Computed values

HSE06 gives KCuZrCl6 [P-31c] a calculated minimum vertical gap between the valence and conduction bands of 2.64 eV and a calculated E_gap with SO coupling of 2.61 eV.

r2SCAN+U+rVV10 predicts that Cs2RbCrCl6 [Fm-3m] has a calculated minimum vertical gap between the valence and conduction bands of 3.27 eV.

HSE06 predicts that monoclinic AgMnBr3 [C2/m, monoclinic] has a calculated minimum vertical gap between the valence and conduction bands of 3.48 eV.

r2SCAN+rVV10 predicts that trigonal LiYCdCl6 [P-31c, trigonal] has a calculated minimum vertical gap between the valence and conduction bands of 4.85 eV.

HSE06 gives monoclinic FeThCl6 [C2/c, monoclinic] a calculated minimum vertical gap between the valence and conduction bands of 3.79 eV and a calculated E_gap with SO coupling of 3.77 eV.

HSE06 predicts that tetragonal Cs2SCl4 [I4/mmm, tetragonal] has a calculated minimum vertical gap between the valence and conduction bands of 3.58 eV and a calculated E_gap with SO coupling of 3.55 eV.

HSE06 predicts that triclinic Ag3AlF8 [P1, triclinic] has a calculated minimum vertical gap between the valence and conduction bands of 0.58 eV.

HSE06 gives trigonal BaTlBi [P3m1, trigonal] a calculated minimum vertical gap between the valence and conduction bands of 1.04 eV, a calculated E_gap with SO coupling of 0.19 eV and a calculated lowest direct bandgap including spin-orbit interaction of 0.28 eV.

HSE06 gives monoclinic SrPbGeO5 [C2/c, monoclinic] a calculated minimum vertical gap between the valence and conduction bands of 3.11 eV, a calculated E_gap with SO coupling of 2.83 eV and a calculated lowest direct bandgap including spin-orbit interaction of 3.13 eV.

HSE06 predicts that tetragonal Na2Al(OH)4Cl [P4/nmm, tetragonal] has a calculated minimum vertical gap between the valence and conduction bands of 6.48 eV and a calculated E_gap with SO coupling of 6.48 eV.

HSE06 predicts that triclinic Fe(CF3SO3)2·6H2O [P-1, triclinic] has a calculated minimum vertical gap between the valence and conduction bands of 4.44 eV.

HSE06 predicts that triclinic C10H13NO5 [P-1, triclinic] has a calculated minimum vertical gap between the valence and conduction bands of 5.54 eV and a calculated E_gap with SO coupling of 5.45 eV.